We ran DFT-r2SCAN on the (112̄0) surface of ZrHfB₄ [P6/mmm, No. 191] (9.4 Å thin film) and found that its surface energy is 3.68 J/m². We ran r2SCAN+SOC on the (010) surface of AlAgSr₂ [P2₁/m, No. 11] (11.6 Å thin film) and found that its surface energy is 0.65 J/m². We ran DFT-PBEsol on the (010) surface of Al₃GaN₂P₂ [Cm, No. 8] (3.5 Å thin film) and found that its surface energy is 0.48 J/m². We ran EAM (force field) on the (001) surface of Ni₆Pt₅Co [Immm, No. 71] (11.2 Å thin film) and found that its surface energy is 2.53 J/m². We ran PET-OMAD-S (machine-learned potential) on the (110) surface of La₅Se₄S [I4/mmm, No. 139] (6.0 Å thin film) and found that its surface energy is 0.49 J/m². When the (001) surface of GaCuMg₄ [C2/c, No. 15] (7.2 Å thin film) is calculated with DFT-PBEsol, the surface energy is 0.96 J/m². When the (010) surface of TaNi4Ga [C2/m] (7.8 Å film) is calculated with DFT-r2SCAN, the surface energy is 2.56 J/m². We ran DFT (LDA) on the (100) surface of HgCs₂ClBr₃ [Immm, No. 71] (8.2 Å thin film) (remark: doubtful: it includes the strain energy of another functional's geometry) and found that its surface energy is 0.22 J/m². When the (100) surface of RuCrTa₆ [I4/mmm, No. 139] (4.5 Å thin film) is calculated with MACE-MPA-0 (machine-learned potential), the surface energy is 2.39 J/m². We ran DFT-PBEsol on the (100) surface of AlB₂N₂P [I4̄m2, No. 119] (7.4 Å thin film) and found that its surface energy is 1.57 J/m². We ran DFT-HSE06 on the (11-20) surface of KZn4P3 [R-3m] (6.0 Å film) and found that its surface energy is 0.56 J/m². When the (100) surface of Cu2SiSe3 [Cmc21] (17.2 Å film) is calculated with MACE-MPA-0 (machine-learned potential), the surface energy is 0.20 J/m². When the (110) surface of Hf3MoRu2 [P4/mmm] (11.4 Å film) is calculated with DFT-PBEsol, the surface energy is 2.55 J/m². When the (010) surface of IrBa₂O₃ [Immm, No. 71] (4.0 Å thin film) is calculated with DFT-HSE06 (remark: doubtful: it includes the strain energy of another functional's geometry), the surface energy is 0.74 J/m². When the (100) surface of FeCuAl [P4/nmm] (7.3 Å film) is calculated with PET-OMat-S (machine-learned potential), the surface energy is 2.01 J/m². When the (010) surface of AlAuS₂ [P2/c, No. 13] (14.1 Å thin film) is calculated with DFT-r2SCAN, the surface energy is 0.30 J/m². We ran DFT (LDA) on the (11-20) surface of CsTlTe [P3m1] (12.4 Å film) (remark: doubtful: it includes the strain energy of another functional's geometry) and found that its surface energy is 0.23 J/m². We ran DFT-PBEsol on the (110) surface of In₄Cu₂Sr₃ [C2/m, No. 12] (17.2 Å thin film) (remark: doubtful: the cells may differ in a second way, such as a distortion that only some of them made, so their differences needn't come from the stated change) and found that its surface energy is 0.66 J/m². We ran DFT-PBEsol on the (100) surface of Au₂Pd₆Zr [C2/m, No. 12] (12.6 Å thin film) and found that its surface energy is 1.80 J/m². We ran PET-OMAD-S (machine-learned potential) on the (100) surface of HfCuSi2 [P4/nmm] (3.7 Å film) and found that its surface energy is 1.75 J/m². When the (111) surface of Ti₆CSb₂ [Fm3̄m, No. 225] (4.8 Å thin film) is calculated with DFT (LDA) (remark: doubtful: it includes the strain energy of another functional's geometry), the surface energy is 1.74 J/m². We ran HSE12s on the (101) surface of Au₄PtY₅ [P4/mmm, No. 123] (3.5 Å thin film) (remark: doubtful: it includes the strain energy of another functional's geometry) and found that its surface energy is 1.37 J/m². When the (110) surface of Cs2Ga2As2O [C2/m] (11.4 Å film) is calculated with MACE-MPA-0 (machine-learned potential), the surface energy is 0.35 J/m². We ran DFT-r2SCAN on the (110) surface of ZnYMgCa [P4mm, No. 99] (5.0 Å thin film) and found that its surface energy is 0.81 J/m².